Simulation summary

## Al2NP (P-4m2, no. 115), point defect O_{N}, 1 in 8
PBEsol results
energy of substitution: -2.10 eV

## Al3GaPt10Y2 (Amm2, no. 38)
r2SCAN results
D(E) averaged from about 0.4 eV below to about 0.4 eV above EF: 0.227 states/eV per atom
ΔE_mix vs. I4/mmm YPt5Al2 and I4/mmm YPt5Ga2: 0.548 meV/atom

## C3Si4Sn(11-20) (R3m, no. 160), 5.0 Å film
PET-OMat-S (machine-learned potential) results
surface energy γ: 1.36 J m⁻²

## ordered Cd0.5Hg0.5Te (P3m1, no. 156), point defect Cu_{Cd} (site 3 of 3), 1 in 9
r2SCAN results
unit-cell parameter a: 4.598 angstrom
unit cell dimension c: 22.72 angstrom
⟨dNN⟩ (dopant site, 4-fold coordination): 2.595 angstrom
relative change in mean atomic volume: -2.078 %

## CoCrP (Pnma, no. 62), point defect Te_{P}, 1 in 8
MACE-MPA-0 (machine-learned potential) results
energy of substitution: 3.00 eV

## BaRh2Ge2 (I4/mmm)
PBEsol+DMFT results
max. long-lived d moment (PM state): 0.019 Bohr magnetons
maximum short-time (τ = 0) d-shell moment: 1.169 Bohr magnetons

## C5Y4 (Pbam, no. 55)
HSE06 results
remark: doubtful: the cell's symmetry or starting geometry may have kept it from a lower structure
D(E) averaged from about 0.4 eV below to about 0.4 eV above EF: 0.281 states/eV per atom

## Sc4TeSe3 (Pmmm), neutral Sc vacancy (site 1 of 3), 32-atom cell, from the pure elements
PBEsol results
E_form: 0.31 eV